Calculated properties

Within r²SCAN+rVV10, antipolar orthorhombic (Pbca) Hf0.5Zr0.5O2 with Ba on 6.25% of the cation sites and Nb on 12.5% of the cation sites (stress-free, one quasi-random Hf13Zr13Nb4Ba2O64 cell) is found to have a mean Bader charge of Nb of 2.86 e, a mean Bader charge of Hf of 2.73 e, a mean Bader charge of Zr of 2.68 e, a mean Bader charge of Ba of 1.54 e and a mean Bader charge of O of -1.32 e.